Formula, Symmetry, Case, Method, Principal ¹³C hyperfine value (smallest in size) [MHz], Principal ¹³C hyperfine value (middle in size) [MHz], Principal ¹³C hyperfine value (largest in size) [MHz], Core-polarization part of the isotropic ¹³C hyperfine coupling [MHz]
4H-CSi, -, "B_Si-Sc_Si, 4H polytype, charge -1, spin 1/2, on the hexagonal site of Si and the quasi-cubic site of Si, about Cs symmetry, nucleus: C with 1 B at 1.69 Å, 2 Si at 1.88 Å and 1 Sc at 2.15 Å, with the most spin", DFT-HSE06, 18.1, 18.6, 191, -66.4
C, Fd-3m, "point defect Pt_C, charge +1, spin 1/2, about C3v symmetry, nucleus: C with 4 C at 1.49 to 1.56 Å, 4.35 Å from the atom with the most spin, mean of 3 alike", DFT-HSE06, 6.79, 7.13, 12.2, -1.07